DFT results

Compound; Symmetry; Case; Functional; Remark; Result; measured
Pr₃Ga₃Ge₂O₁₀S₃; P6̄2c; -; PBE0; -; volume 15.6 Å³/atom; -
skutterudite CoP₃; -; structure relaxed at the r²SCAN level; HSE06; -; theoretical least direct gap 0.57 eV; -
Cr₂₃C₆; Fm3̄m; -; r2SCAN+rVV10; -; cohesive energy 4.50 eV per atom; cohesive energy = 5.02 eV per atom (cubic, atomization energy from thermochemical data at 298 K)
inverse spinel MgFe₂O₄; Imma; -; revPBE+D3; D3 may have made this false; spin moment of Fe 3.48 μB; MgFe2O4 (spinel, Fd-3m): ordered moment = 3.89 μB (for Fe, Fe3+ on tetrahedral A site, 14 mol% Mg on A sites, neutron diffraction)